DFT results

rhombohedral Y6Al2As7 (space group R-3) / r²SCAN / net magnetic moment 0.00 μB per atom
tetragonal BeCrCl4 (space group I4/mcm) / r2SCAN+U+rVV10 / net magnetic moment 0.00 μB per atom
orthorhombic RbNa2BO3 (space group Pmmn) / r²SCAN / net magnetic moment 0.00 μB per atom
rhombohedral Li8Ga3 (space group R-3m) / PBE / net magnetic moment 0.00 μB per atom